Computed values

Q: What does HSE06 hybrid DFT give for AgSr2AuO4 (C2/m)?
A: The theoretical electronic band gap is 2.77 eV.